OFR2 gives Ga2AlPAs2 (space group P3m1) (+0.75% biaxial strain in the (0001) plane) a calculated smallest valence-to-conduction band gap at the same k-point of 1.249 eV. HSE12 gives TaMg3N3 (space group Cmcm, No. 63) a calculated smallest valence-to-conduction band gap at the same k-point of 0.172 eV. LDA gives Al4Ga4TeSe7 (space group P3m1, No. 156) (uniaxially strained by +2% along [11-20]) a calculated smallest valence-to-conduction band gap at the same k-point of 0.723 eV. HSE06 predicts that Ca2LaTaO6 (space group R-3) (at 5 GPa) has a calculated smallest valence-to-conduction band gap at the same k-point of 5.598 eV.